* amorphous In-Zn-O with In:Zn = 1:5, Zn atom (bonded to 4 O; 3.78 Å from the defect) at an O vacancy holding one H (charge -1; as H on metal; the missing O was bonded to 1 In and 3 Zn; nearest metals Zn at 1.6 Å, Zn at 1.9 Å, In at 2.1 Å, Zn at 2.5 Å and Zn at 3.1 Å): DFT-r2SCAN (remark: not checked against measurements; a learned potential made the glass; it may ionize in a larger cell; metals trap two of the electrons, and in HSE06 such forms are almost never as stable as charge +1; without the cell's charged background, about 0.2 eV higher per unit of positive charge; with the core hole its sign may differ) initial-state Zn 1s core-level shift (CLS) from the mean Zn binding energy in the defect-free film 0.10 eV, defect-induced initial-state shift in the Zn 1s binding energy of the same atom 0.00 eV
* non-crystalline In–Ga–Zn oxide with [In]:[Ga]:[Zn] = 2:1:3, Zn atom (bonded to 3 O; to 4 O without the defect; 1.91 Å from the defect) at an O vacancy (charge 0; the missing O was bonded to 1 Ga and 3 Zn; nearest metals Ga at 1.6 Å, Zn at 1.7 Å, Zn at 1.9 Å, Zn at 2.4 Å and Zn at 3.4 Å): DFT-r2SCAN (remark: not checked against measurements; a learned potential made the glass; with the core hole its sign may differ) initial-state Zn 1s core-level shift (CLS) from the mean Zn binding energy in the defect-free film 0.57 eV, defect-induced initial-state shift in the Zn 1s binding energy of the same atom 0.64 eV
* amorphous Ga-Zn-O with Ga:Zn = 2:1, Zn atom (bonded to 4 O; to 6 O without the defect; 2.45 Å from the defect) at an O vacancy holding one H (charge +1; as H on metal; the missing O was bonded to 2 Ga and 2 Zn; nearest metals Ga at 1.7 Å, Ga at 2.2 Å, Zn at 2.5 Å, Zn at 2.5 Å and Zn at 2.9 Å): DFT-r2SCAN (remark: not checked against measurements; a learned potential made the glass; without the cell's charged background, about 0.2 eV higher per unit of positive charge; with the core hole its sign may differ) initial-state Zn 1s core-level shift (CLS) from the mean Zn binding energy in the defect-free film 0.00 eV, defect-induced initial-state shift in the Zn 1s binding energy of the same atom 0.40 eV
* amorphous Ga-Zn oxide (Ga:Zn = 1:5), Zn atom (bonded to 3 O; to 4 O without the defect; 2.74 Å from the defect) at an O vacancy holding one H (charge +1; as H on metal; the missing O was bonded to 1 Ga and 3 Zn; nearest metals Ga at 1.8 Å, Zn at 2.0 Å, Zn at 2.5 Å, Zn at 2.7 Å and Ga at 3.2 Å): DFT-r2SCAN (remark: not checked against measurements; a learned potential made the glass; without the cell's charged background, about 0.2 eV higher per unit of positive charge; with the core hole its sign may differ) initial-state Zn 1s core-level shift (CLS) from the mean Zn binding energy in the defect-free film 0.49 eV, defect-induced initial-state shift in the Zn 1s binding energy of the same atom 0.71 eV
* amorphous In-Ga-Zn oxide (In:Ga:Zn = 1:3:6), Zn atom (bonded to 4 O; 3.18 Å from the defect) at an O vacancy (charge +2; the missing O was bonded to 1 Ga and 3 Zn; nearest metals Zn at 2.0 Å, Zn at 2.0 Å, Ga at 2.2 Å, Zn at 2.8 Å and Ga at 3.0 Å): DFT-r2SCAN (remark: not checked against measurements; a learned potential made the glass; includes a lasting rearrangement of the glass; without the cell's charged background, about 0.2 eV higher per unit of positive charge; with the core hole its sign may differ) initial-state Zn 1s core-level shift (CLS) from the mean Zn binding energy in the defect-free film -0.07 eV, defect-induced initial-state shift in the Zn 1s binding energy of the same atom 0.19 eV
* amorphous In-Zn-O with In:Zn = 1:3, Zn atom (bonded to 4 O; 3.59 Å from the defect) at interstitial H (charge +1; as a hydroxyl; nearest metals Zn at 2.3 Å, Zn at 2.4 Å, In at 2.6 Å, In at 2.8 Å and In at 2.9 Å): DFT-r2SCAN (remark: not checked against measurements; a learned potential made the glass; without the cell's charged background, about 0.2 eV higher per unit of positive charge; with the core hole its sign may differ) initial-state Zn 1s core-level shift (CLS) from the mean Zn binding energy in the defect-free film -0.11 eV, defect-induced initial-state shift in the Zn 1s binding energy of the same atom 0.20 eV
* amorphous Ga-Zn-O with Ga:Zn = 1:2, Zn atom (bonded to 4 O; 3.99 Å from the defect) at interstitial H (charge -1; as H on metal; nearest metals Zn at 1.6 Å, Zn at 1.8 Å, Ga at 3.2 Å, Ga at 3.4 Å and Zn at 3.5 Å): DFT-r2SCAN (remark: not checked against measurements; a learned potential made the glass; usually not the lowest form at this charge; includes a lasting rearrangement of the glass; without the cell's charged background, about 0.2 eV higher per unit of positive charge; with the core hole its sign may differ) initial-state Zn 1s core-level shift (CLS) from the mean Zn binding energy in the defect-free film 0.03 eV, defect-induced initial-state shift in the Zn 1s binding energy of the same atom -0.06 eV
* amorphous In-Zn-O with In:Zn = 1:2, Zn atom (bonded to 4 O; 3.61 Å from the defect) at interstitial H (charge -1; as H on metal; nearest metals Zn at 1.7 Å, Zn at 1.8 Å, In at 2.9 Å, Zn at 3.0 Å and Zn at 3.2 Å): DFT-r2SCAN (remark: not checked against measurements; a learned potential made the glass; usually not the lowest form at this charge; without the cell's charged background, about 0.2 eV higher per unit of positive charge; with the core hole its sign may differ) initial-state Zn 1s core-level shift (CLS) from the mean Zn binding energy in the defect-free film -0.11 eV, defect-induced initial-state shift in the Zn 1s binding energy of the same atom -0.03 eV
* amorphous In-Ga-Zn oxide (In:Ga:Zn = 5:1:6), Zn atom (bonded to 4 O; to 5 O without the defect; 3.68 Å from the defect) at an O vacancy (charge 0; the missing O was bonded to 4 Zn; nearest metals Zn at 1.6 Å, Zn at 1.6 Å, Zn at 1.7 Å, Zn at 2.1 Å and Ga at 3.5 Å): DFT-r2SCAN (remark: not checked against measurements; a learned potential made the glass; with the core hole its sign may differ) initial-state Zn 1s core-level shift (CLS) from the mean Zn binding energy in the defect-free film 0.34 eV, defect-induced initial-state shift in the Zn 1s binding energy of the same atom 0.31 eV
* non-crystalline In–Ga–Zn oxide with [In]:[Ga]:[Zn] = 1:1:2, Zn atom (neighbours O at 1.98, 1.99 and 2.00 Å; H at 1.60 Å; nearest metal Zn at 2.77 Å; 1.6 Å from the defect) at an O vacancy holding two H (charge 0; as two H on metals; the missing O was bonded to 1 Ga and 2 Zn; nearest metals Ga at 1.9 Å, Zn at 1.9 Å, Zn at 2.1 Å, Zn at 3.1 Å and Ga at 3.3 Å): DFT-r2SCAN (remark: not checked against measurements; a learned potential made the glass; with the core hole its sign may differ) initial-state Zn 1s core-level shift (CLS) from the mean Zn binding energy in the defect-free film 0.44 eV, defect-induced initial-state shift in the Zn 1s binding energy of the same atom 0.40 eV
* amorphous Ga-Zn-O with Ga:Zn = 1:1, Zn atom (neighbours O at 1.92, 2.09 and 2.11 Å; H at 1.71 Å; nearest metal Zn at 2.72 Å; 1.71 Å from the defect) at an O vacancy holding two H (charge 0; as two H on metals; the missing O was bonded to 1 Ga and 2 Zn; nearest metals Ga at 1.8 Å, Zn at 2.0 Å, Zn at 2.1 Å, Zn at 2.8 Å and Zn at 3.7 Å): DFT-r2SCAN (remark: not checked against measurements; a learned potential made the glass; with the core hole its sign may differ) initial-state Zn 1s core-level shift (CLS) from the mean Zn binding energy in the defect-free film 0.20 eV, defect-induced initial-state shift in the Zn 1s binding energy of the same atom 0.30 eV
* amorphous InGaZnO4 (cooled at 3 K/ps), Zn atom (neighbours O at 1.93, 2.02, 2.04 and 2.25 Å; H at 1.82 Å; nearest metal In at 2.80 Å; 1.82 Å from the defect) at an O vacancy with one H 2.2 Å away (charge -1; as H on metal; the missing O was bonded to 1 In, 1 Ga and 2 Zn; the metals nearest to the vacant site are Ga at 1.7 Å, Zn at 1.8 Å, Zn at 2.3 Å, In at 2.4 Å and Zn at 2.9 Å): DFT-r2SCAN (remark: not checked against measurements; a learned potential made the glass; metals trap two of the electrons, and in HSE06 such forms are almost never as stable as charge +1; without the cell's charged background, about 0.2 eV higher per unit of positive charge; with the core hole its sign may differ) initial-state Zn 1s core-level shift (CLS) from the mean Zn binding energy in the defect-free film 0.27 eV, defect-induced initial-state shift in the Zn 1s binding energy of the same atom 0.13 eV